When the reaction O-SiCl3* + NH3 → O-SiCl2(NH2)* + HCl (co-reactant's ligand exchange; following O-H* + SiCl4 → O-SiCl3* + HCl; the grafted Si is bonded to one O of the surface) on α-cristobalite SiO2(101) terminated by 4.9 non-geminal single silanol groups per nm² (in-plane supercell area 1.63 nm²) is calculated with HSE06-D3(BJ)//r2SCAN+rVV10 (remark: r2SCAN+rVV10 missed its lab check on barriers), the transition-state energy relative to the adsorbed state is 0.60 eV, the TS energy vs. separated reactants is -0.11 eV, the reverse barrier (from the adsorbed state) is 0.60 eV and the overall activation energy, largest rise from any state to a later one, with desorption included is 0.76 eV.
When an unsupported 1.84-nm-thick nanosheet with (010) faces, made of nickel silicide NiSi (space group Pnma) (11-atomic-layer slab, ordered N adsorption on the top side at 3.5 × 10¹⁴ atoms/cm², conduction along [100] at 300 K, site-projected within atomic spheres) is calculated with r²SCAN, the fraction of the ballistic conductance carried by the adsorbed N atoms is 0.7 %, the G_layer/G_total (ballistic, layer 1 from the top, Ni/Si) is 7.3 %, the G_layer/G_total (ballistic, layer 2 from the top, Ni/Si) is 7.7 %, the G_layer/G_total (ballistic, layer 3 from the top, Ni/Si) is 8.1 %, the G_layer/G_total (ballistic, layer 4 from the top, Ni/Si) is 8.4 % and the G_layer/G_total (ballistic, layer 5 from the top, Ni/Si) is 9.0 %.
We ran r²SCAN on the Ca-Cd-Sn compound CaCdSn (space group P-62m) (crystal structure from r2SCAN) and found that its mean Fermi velocity v_F is 4.13 ×10⁵ m/s.
We ran r2SCAN + Landauer transport on the bcc Mo(110) / about 5 Å of melt-quenched TiN / bcc Mo(110) junction (mean of 3 small samples, listed from the bottom up, close-packed rows parallel) (remark: this method missed its lab check on sharp joins of pure metals; a learned potential made the glass; the film has reacted with the leads) and found that its Sharvin-corrected specific resistance is 2.38 fΩ m².
We ran r2SCAN ΔSCF on r2SCAN+rVV10 geometries on a C atom (bonded to 3 H and C) of intact adsorbed EtSH on clean RuAl(110) (areal coverage of 1.00 per square nanometer) (remark: its lab check passed, but had no case like this; at best metastable, as a reacted form is lower; the hole is probably overscreened in this small cell) and found that its BE(C 1s) relative to the Fermi edge with single-line experimental calibration is 285.37 eV.
When an In atom (with a share of the trapped electrons; neighbours O at 2.17 and 2.23 Å; nearest metal Ga at 3.01 Å; 3.64 Å from the defect) at an O vacancy holding one H (charge -1; as H on metal; the missing O was bonded to 1 In and 2 Ga; nearest metals Ga at 1.8 Å, In at 2.1 Å, Ga at 2.7 Å, In at 3.2 Å and Zn at 3.3 Å) in amorphous In-Ga-Zn oxide (In:Ga:Zn = 2:1:1) is calculated with r²SCAN (remark: not checked against measurements; a learned potential made the glass; it may ionize in a larger cell; metals trap two of the electrons, and in HSE06 such forms are almost never as stable as charge +1; includes a lasting rearrangement of the glass; without the cell's charged background, about 0.2 eV higher per unit of positive charge; with the core hole its sign may differ), the initial-state In 1s binding energy relative to the average for indium in the defect-free film is 0.22 eV and the initial-state ΔBE(In 1s) vs. the same atom without the defect is -0.09 eV.
When a surface Hf atom (bonded to 6 O, and to N of the adsorbate; 0.8 Å below the adsorbate-free surface's top heavy atom; one of 2 alike) beside intact adsorbed Hf(NEtMe)4 on bare monoclinic HfO2(-111) (coverage 0.76 per nm²) is calculated with r2SCAN on r2SCAN+rVV10 geometries, the Bader charge on Hf in the ground state is 2.62 e, the Bader atomic charge q(Hf) in the core-hole final state, hole charge counted is 2.74 e and the full span of initial-state Hf 4f7/2 XPS shifts within the set of like atoms (highest − lowest) is 0.18 eV.
When an O atom (bonded to 1 In, 1 Ga and 1 Zn; 3.90 Å from the defect) at an O vacancy holding one H (charge +1; as H on metal; the missing O was bonded to 2 In and 2 Ga; nearest metals Ga at 2.1 Å, In at 2.2 Å, In at 2.2 Å, Ga at 2.4 Å and In at 3.5 Å) in amorphous In-Ga-Zn oxide (In:Ga:Zn = 3:2:1) is calculated with LAK on r2SCAN geometries (remark: such values missed their lab check; a learned potential made the glass; the sign means little, as η is near 1), the ¹⁷O quadrupolar coupling constant C_Q is -3.74 MHz.
When the reaction I* + H* → HI(g) (recombinative desorption) at the two atoms of one dimer (Ge-I and Ge-H) on otherwise unpassivated Si(001)-(2×1) (in-plane supercell area 2.36 nm²) is calculated with r2SCAN+rVV10 (remark: this method missed its lab check on barriers), the energy barrier is 1.76 eV, the E_b,rev referenced to the adsorbed products is 0.02 eV and the overall activation energy, largest rise from any state to a later one, with desorption included is 2.31 eV.
When the ionizing collision of an electron with a free SeO2Cl molecule producing SeO2 + Cl⁺ + 2e is calculated with r2SCAN-D4//ωB97X-D3(BJ) (remark: not checked against measurements), the thermochemical onset at 0 K is 13.97 eV.
We ran r2SCAN-D4/SMD//B3LYP-D4 on the HF pathway for Si–O cleavage of the SiO_xN_y model cluster Si(NHSiH3)(OSiH3)(OH)-OSiH3 in water (with 3 extra explicit water molecules and 1 M etchant, via an associative route other than the lowest route identified) (remark: this method missed its lab check; a structure keeps a stray imaginary mode) and found that its Gibbs free energy barrier at 25 °C (largest rise from the reactants or any preceding minimum) is 53.0 kJ/mol.
When a substitutional iron atom in Au is calculated with GGA-PBEsol (remark: this method missed its lab check), the formation energy relative to the unstrained crystal at -1.5% hydrostatic volume strain is -66 meV, the formation energy relative to the unstrained crystal at +1.5% hydrostatic volume strain is 60 meV, the formation energy relative to the unstrained crystal at -2% biaxial strain in the (111) plane is -92 meV, the formation energy relative to the unstrained crystal at +2% biaxial strain in the (111) plane is 20 meV, the formation energy relative to the unstrained crystal at -1% strain under [100] uniaxial stress is -5 meV and the formation energy relative to the unstrained crystal at +1% strain under [100] uniaxial stress is 1 meV.
When iron replacing silicon in sinoite (Si2N2O) (ground-state configuration in each charge state) is calculated with HSE (remark: the supercell may bias an open shell's anisotropy; not checked against measurements), the formation enthalpy change ΔH_f of the defect (q = -1, E_F = E_VBM) at -1.5% hydrostatic volumetric strain is 149 meV, the formation enthalpy change ΔH_f of the defect (q = -1, E_F = E_VBM) at +1.5% hydrostatic volumetric strain is -157 meV, the change in defect formation energy at -2% biaxial strain in the (001) plane for charge state -1, with the Fermi level at the VBM is 330 meV, the change in defect formation energy at +2% biaxial strain in the (001) plane for charge state -1, with the Fermi level at the VBM is -403 meV, the formation energy relative to the unstrained crystal at -1% strain under [100] uniaxial stress, charge -1, Fermi energy at the valence band edge is 89 meV and the formation energy relative to the unstrained crystal at +1% strain under [100] uniaxial stress, charge -1, Fermi energy at the valence band edge is -100 meV.
We ran RPBE on Ge (space group Fd-3m) (tensile axis ∥ [211], all other σ_ij = 0) (remark: not checked against measurements) and found that its nominal tensile strain at the stress maximum is 20 %.
When the reaction H(g) → H(surface) on initially bare Si(111), with adatoms and rest atoms (2×2), after adsorbing 10.4 H per nm² (1.53 nm² cell) is calculated with r2SCAN+rVV10 (remark: this method missed its lab check on metals; a rebuilt layer, which a real surface needn't reach), the average reaction energy from zero to this coverage is -3.13 eV.
When the gas-phase dissociative ionization e⁻ + AlMePh → AlPh + CH3⁺ + 2 e⁻ is calculated with ωB97M-V//ωB97X-D3(BJ) (remark: not checked against measurements), the thermochemical onset at 0 K is 11.51 eV.
We ran PBEsol (partly with r2SCAN force constants) + T-matrix and Boltzmann transport on an interstitial magnesium atom in α-Al2O3 (defect charge +2, conc. 1E20 cm-3, temp. 300 K, relaxation-time approx., w/o free-carrier scattering) (remark: the same calculation in r2SCAN missed its lab check on dopants that give free carriers; the defect's scattering is probably a little low) and found that its upper cutoff frequency for 50% of the cumulative phonon thermal conductivity is 4.1 THz and its MFP below which phonons contribute 50% of the lattice thermal conductivity is 62 nm.
We ran ωB97X-D3(BJ) on gaseous NiMe2 (name: dimethylnickel) (remark: a ground state's spin is unsure) and found that its charge on the Ni atom from Hirshfeld population analysis (HPA) is 0.40 e, its Hirshfeld fragment charge per coordinated methyl group is -0.20 e, its Ni Hirshfeld spin population is 1.71 and its sum of Hirshfeld atomic spin populations within each CH3 ligand is 0.15.
We ran r²SCAN on D023-ZrGa3 (space group I4/mmm) (r2SCAN structure) and found that its (ρ₀λ)_a, constant mean free path is 15.1 ×10⁻¹⁶ Ω m², its ρ₀λ product along c (constant mean free path approximation) is 32.0 ×10⁻¹⁶ Ω m² and its ρλ product (constant mean free path, from the direction-averaged conductivity) is 18.4 ×10⁻¹⁶ Ω m².
We ran r²SCAN on an In atom (bonded to 5 O; to 6 O without the defect; 2.65 Å from the defect) at an O vacancy holding one H (charge +1; as H on metal; the missing O was bonded to 3 In and 1 Ga; nearest metals In at 2.1 Å, Ga at 2.2 Å, In at 2.3 Å, In at 2.7 Å and Zn at 3.0 Å) in a-In–Ga–Zn–O with cation ratio In:Ga:Zn = 4:1:1 (remark: not checked against measurements; a learned potential made the glass; without the cell's charged background, about 0.2 eV higher per unit of positive charge; with the core hole its sign may differ) and found that its initial-state In 1s binding energy relative to the average for indium in the defect-free film is 0.29 eV and its initial-state ΔBE(In 1s) vs. the same atom without the defect is 0.10 eV.
When a shorted MIM capacitor with a wurtzite Al0.67Sc0.33N(0001) dielectric and Pt(111) electrodes (8 cation planes thick, ordered alloy with zigzag chains of the rarer cation, fcc Pt strained to fit the film, abrupt single-domain model, with 1/3 H added for each outermost cation at its top interface, polarized toward the top interface, at the interface that the polarization points toward) is calculated with r2SCAN+rVV10 (remark: not checked against measurements), the density of atomic contacts across the interface between film-side Sc and electrode-side Pt is 10.9 per nm², the minimum distance between Sc in the film and Pt in the electrode is 2.85 Å and the mean interfacial bond length between film Sc and electrode Pt is 2.98 Å.
We ran GGA-PBEsol on the scandium nickel silicide Sc3Ni2Si3 (space group Cmcm) (r2SCAN-relaxed structure, a < b < c) and found that its ballistic-limit conductance per cross-sectional area, current crossing the (001) plane is 0.213 ×10¹⁵ S/m², its ballistic-limit conductance per cross-sectional area, current crossing the (100) plane is 0.315 ×10¹⁵ S/m², its ballistic-limit conductance per cross-sectional area, current crossing the (010) plane is 0.308 ×10¹⁵ S/m², its ballistic-limit conductance per cross-sectional area, current crossing the (110) plane is 0.318 ×10¹⁵ S/m², its ballistic-limit conductance per cross-sectional area, current crossing the (101) plane is 0.309 ×10¹⁵ S/m² and its ballistic-limit conductance per cross-sectional area, current crossing the (011) plane is 0.283 ×10¹⁵ S/m².
When randomly placed interstitial C atoms in Ta (space group Im-3m) (12.0 per 100 lattice sites) is calculated with r2SCAN on PBEsol geometries, the approximate relative contribution of tantalum to the PDOS at E_F is 100 % and the approximate relative contribution of carbon to the PDOS at E_F is 0.0 %.
We ran LAK on MgNi2-type NbZn2 (crystal structure from r2SCAN) and found that its mean Fermi velocity v_F is 4.13 ×10⁵ m/s.
When randomly placed W vacancies in W5Si3 (space group I4/mcm) (6.2 per 100 lattice sites, or 10% of the W sites) is calculated with r2SCAN on PBEsol geometries, the Fermi-level DOS per atom is 0.46 states/(eV atom).
We ran HSE06 on r2SCAN geometries on a Ga atom (bonded to 4 O; 3.63 Å from the defect) at interstitial H (charge -1; as H on metal; nearest metals Zn at 1.7 Å, Ga at 1.7 Å, Ga at 3.1 Å, In at 3.4 Å and In at 3.4 Å) in a-InGaZnO4 (remark: such values missed their lab check; a learned potential made the glass; usually not the lowest form at this charge; includes a lasting rearrangement of the glass) and found that its ⁷¹Ga quadrupolar coupling constant C_Q is 23.5 MHz.
When the zirconium oxide Zr3O (space group P6322) (crystal structure from r2SCAN) is calculated with HSE06 + Boltzmann transport with a constant relaxation time (remark: the same calculation in r2SCAN missed its lab check on Hall coefficients for a constant mean free path; a component's sign depends on the scattering that is assumed; so anisotropic that a polycrystal's value can lie far from the mean), the normal Hall coefficient at 295 K (low field along a, negative for n-type conduction) is -1.07 ×10⁻¹⁰ m³/C, the 295 K low-field ordinary Hall coefficient (B along c, electrons negative, holes positive) is 9.82 ×10⁻¹⁰ m³/C and the low-field ordinary Hall constant at 295 K, averaged over field directions (positive if hole-like) is 2.56 ×10⁻¹⁰ m³/C.
When the gas-phase dissociation GeCl4(NMe3)⁻ (in loosely held pieces) → GeCl4⁻ + NMe3 is calculated with ωB97M-V//ωB97X-D3(BJ) (remark: not checked against measurements), the dissociation energy D_0 is 0.34 eV.
We ran ωB97M-V//ωB97X-D3(BJ) on the gas-phase oxidative addition Ru(C2H5)Cp(CO) + HI → RuH(C2H5)CpI(CO) (remark: this method missed its lab check on transition metals' reaction enthalpies; a species has a lower, rearranged form) and found that its enthalpy of reaction at 298 K is -80.1 kJ/mol, its Gibbs free energy change for the reaction at 100 °C and 1 bar is -23.6 kJ/mol, its Gibbs free energy change for the reaction at 200 °C and 1 bar is -8.1 kJ/mol, its Gibbs free energy change for the reaction at 300 °C and 1 bar is 7.3 kJ/mol and its Gibbs free energy change for the reaction at 400 °C and 1 bar is 22.6 kJ/mol.
When a vacancy of O in hexagonal La2O3 (space group P-3m1) (on the O site with 4 La neighbours at a mean 2.39 Å, net spin 0 μB at charge +2 and 1 μB at charge +1, in a metastable form at charge +1) is calculated with DD-r2SCAN (remark: such values missed their lab check), the reorganization energy in charge state +2, from the optimized geometry of charge state +1 is 1.10 eV, the Huang–Rhys factor S for relaxation in charge state +2 from the geometry of charge state +1 is 40, the effective phonon energy ħΩ in charge state +2, along the +2/+1 configuration coordinate is 22 meV, the reorganization energy in charge state +1, from the optimized geometry of charge state +2 is 1.17 eV, the Huang–Rhys factor S for relaxation in charge state +1 from the geometry of charge state +2 is 42 and the effective phonon energy ħΩ in charge state +1, along the +2/+1 configuration coordinate is 23 meV.
We ran scalar-relativistic PBE0 on the Rb + La system (two neutral atoms in free space) (lowest-lying state found, measured from the free-atom dissociation limit) (remark: not checked against measurements) and found that its E_int at R = 1.4 Å is 63.09 eV, its E_int at R = 1.5 Å is 44.69 eV, its E_int at R = 1.6 Å is 31.90 eV, its E_int at R = 1.8 Å is 16.51 eV, its E_int at R = 2 Å is 8.396 eV and its E_int at R = 2.2 Å is 4.063 eV.
We ran PBE0-D3(BJ)//ωB97X-D3(BJ) on dissociative electron ionisation of an isolated SiH2(CF3) molecule into SiH(CF3)⁺, atomic hydrogen and 2 outgoing electrons (remark: not checked against measurements) and found that its thermochemical onset at 0 K is 12.26 eV.